DFT results

* SrHfIrAl in F-43m: r²SCAN threshold energy for strong absorption (10 per micrometer) 1.536 eV, 589 nm reflectivity 59.62 %, n at 589 nm 5.363, extinction coefficient k at 589 nm 3.555, n at 193 nm 1.521, extinction coefficient k at 193 nm 2.277